Computed values

Bi4Se3O4 [Amm2, No. 38] | DFT-PBEsol | E_form: -0.90 eV per atom
ZrNiCuSi2 [I-4m2] | DFT-PBEsol | E_form: -0.75 eV per atom
HgAg2SiSe4 [Pmn2_1, No. 31] | DFT-PBEsol | E_form: -0.24 eV per atom
AlCuRuNb [F-43m, No. 216] | DFT-r2SCAN | E_form: -0.36 eV per atom
Ga2BaS2Te2 [Cccm, No. 66] | PBEsol+D3(BJ) (remark: doubtful: it includes the strain energy of another functional's geometry) | E_form: -0.95 eV per atom
Lu2AsO2 [I4/mmm, No. 139] | DFT-r2SCAN | E_form: -2.91 eV per atom
Hg2Ag4CaSr5 [C2/m, No. 12] | DFT-PBEsol | E_form: -0.34 eV per atom
CsTlSiCl5Br [Imm2] | r2SCAN+SOC | E_form: -1.46 eV per atom
V2CuAgO4 [P-6m2, No. 187] | optB88-vdW (remark: doubtful: it includes the strain energy of another functional's geometry) | E_form: -1.81 eV per atom
PbCd3SeTe3 [Pmm2] | DFT-HSE06 | E_form: -0.52 eV per atom
HfTiP [P-62m] | DFT-PBEsol | E_form: -1.19 eV per atom
HfZnO3 [R-3, No. 148] | DFT-r2SCAN (remark: doubtful: two programs disagree under PBEsol) | E_form: -2.82 eV per atom
WMo2Ta3B6 [C2, No. 5] | MS0 | E_form: -0.55 eV per atom
LaCa2Si6 [P6/mmm, No. 191] | OFR2 | E_form: -0.44 eV per atom
Ag2Sb2SeS5 [Cm, No. 8] | DFT-PBEsol | E_form: -0.07 eV per atom
LaCu2P2 [I4/mmm] | SCAN | E_form: -0.82 eV per atom
NbNa2O3F [I4mm, No. 107] | DFT-PBEsol | E_form: -2.55 eV per atom
Cu2YLa [Fm-3m, No. 225] | r2SCAN+SOC | E_form: -0.16 eV per atom
IrFeSi2 [P4/mmm, No. 123] | SCAN (remark: doubtful: it includes the strain energy of another functional's geometry) | E_form: -0.38 eV per atom
Hf3VN [Pm-3m] | DFT-PBEsol | E_form: -0.65 eV per atom
CaMgRh2N2 [P4/mmm] | DFT-HSE06 | E_form: -0.38 eV per atom
CaSr3S2O2 [Cmmm, No. 65] | r2SCAN+D3(BJ)-ATM | E_form: -2.52 eV per atom
NiIrLaCa [Amm2, No. 38] | DFT-HSE06 (remark: doubtful: it includes the strain energy of another functional's geometry) | E_form: -0.40 eV per atom
KNbF6 [Fm-3m] | DFT-PBEsol | E_form: -3.19 eV per atom
Ni5CoLi3Ge3 [Imm2, No. 44] | PET-OMat-S (machine-learned potential) | E_form: -0.35 eV per atom
IrCu2Al [F-43m] | vdW-DF-C09 | E_form: -0.34 eV per atom
HfSnSiGeO7 [P1, No. 1] | DFT-r2SCAN | E_form: -2.54 eV per atom
TaHfBa2O6 [Fm-3m, No. 225] | DFT-HSE06 (remark: doubtful: it includes the strain energy of another functional's geometry) | E_form: -3.24 eV per atom
Th3S3H3IBr2 [Cm] | r2SCAN+D3(BJ) | E_form: -1.77 eV per atom
TaNb3C2As2 [P3m1] | r2SCAN+SOC | E_form: -0.77 eV per atom
AgLaRb2I6 [P-3m1, No. 164] | optB88-vdW | E_form: -1.59 eV per atom
Na2ZnSiSe4 [I-4] | PET-OMAD-S (machine-learned potential) | E_form: -0.78 eV per atom